Computed values

rhombohedral Al4C3 [R-3m] was studied in PBEsol on HSE06 bands + spin-orbit coupling, where its electron mobility averaged over all directions at 300 K equals 248.7 cm²/Vs, its electron mobility (⊥ c, 300 K) equals 309.3 cm²/Vs, its mobility of electrons parallel to the c axis at T = 300 K equals 127.5 cm²/Vs, its average in-plane electron mobility at 300 K (strain plane) equals 309.3 cm²/Vs, its electron drift mobility at 300 K, perpendicular to the strain plane equals 127.5 cm²/Vs and its direction-averaged hole drift mobility at 300 K equals 22.49 cm²/Vs. zinc-blende ZnSe [F-43m] (-1% biaxial strain in the (111) plane) was studied in PBEsol on HSE06 bands + spin-orbit coupling, where its electron mobility averaged over all directions at 300 K equals 809.7 cm²/Vs, its average in-plane electron mobility at 300 K (strain plane) equals 799.7 cm²/Vs, its electron drift mobility at 300 K, perpendicular to the strain plane equals 829.6 cm²/Vs, its direction-averaged hole drift mobility at 300 K equals 98.49 cm²/Vs, its mean in-plane hole mobility at 300 K (plane of strain) equals 122.0 cm²/Vs and its μp normal to the strained plane at 300 K equals 51.48 cm²/Vs. As measured, ZnSe (F-43m) has a hole mobility of 28 cm²/(V s) (300 K, undoped). As measured, unstrained ZnSe (F-43m) has an electron mobility of 0.054 m²/(V s), or 540 cm²/(V s) (300 K, Hall mobility, highest value).